Calculated properties

[PBE+U] Pb2FeMoO6 (C2/m): volume = 13 Å³/atom
[DFT-PBE] Zn2Ga3AlO8 (R-3m), -0.75% biaxial strain in the (0001) plane: electron effective mass = 0.27 m_e